The band of the bend of OH bonded to Si (the higher in wavenumber of 2 such; one mode per cell) at the reacting site after the step O-HfBr3* + NH3 → O-HfBr2(NH2)* + HBr (earlier: HfBr4 binds at O-H and loses Br as HBr) on α-cristobalite SiO2(101) with 4.9 single silanols per nm² (1.6 nm² cell) was studied in PBEsol (remark: not checked against measurements; another conformer than in r2SCAN+rVV10; the product may have lower forms; rough, from few k-points), where its absolute IR intensity A per cell (E ∥ surface, both directions summed) equals 32 km/mol.
Within rev-vdW-DF2, the band of the symmetric Sn-H stretch of SnH3 bonded to Ge (one mode per cell) at the reacting site after the step SnH4(g) → SnH3* + H* (at neighbouring atoms of two dimers in one row (bare Ge and bare Ge)) on clean Si(001)-(2×1) surface (2.4 nm² cell) (remark: not checked against measurements; the product may have lower forms) is found to have an infrared intensity I⊥ (per cell, field perpendicular to the surface plane) of 24 km/mol.